First-principles data

Calculations on Pt₂Co₃Mn₃ (space group P4mm) ((001) in-plane biaxial strain of +2%) with DFT-PBE (remark: not the ground state) yield an ε_zz (z normal to the (001) plane) of -2.692 %.
With DFT-PBEsol, we obtain for NiLiO₂ (space group C2/m) ((100) in-plane biaxial strain of +4.5%) an avg. Fermi velocity v_F of 1.627 10⁵ m/s, a spin polarization near the Fermi level of 99.68 %, a highest spin magnetic moment among all atomic sites of 0.747 μB and a half-trace of the in-plane stress tensor (compression negative) of 6.966 GPa.
With LDA+U, we obtain for MnVPb₃O₈ (space group R3m) a highest spin magnetic moment among all atomic sites of 1.859 μB.
Calculations on Bi₂ScNaSb₂ (space group Pm) with DFT-PBE yield a calculated energy band gap of 0.00 eV.
Calculations on SnVTi₂Se₈ (space group P3̄m1) (-3.6% (0001) biaxial strain, out-of-plane dimension fixed) with DFT-PBE yield a net spin moment of 0.08 Bohr magnetons per atom.
Experiment gives CaTiO3 (perovskite, Pnma) a density of 4 g/cm³ (specific gravity). With DFT-PBE, we obtain for CaTiO3 (space group R3m) a density of 3.784 g cm⁻³, a mean nearest-neighbour distance of 1.985 Å, a unit cell dimension a of 5.492 Å, a c of 6.853 Å and an average nearest-neighbor distance at the 12-coordinate Ca site of 2.780 Å.
Calculations on InSn (space group P63/mmc) with DFT-r2SCAN yield an elastic-constant Debye temperature T_D of 139.2 K.
Calculations on TiGe (space group P4/nmm) with revPBE yield an E_f of -0.39 eV per atom.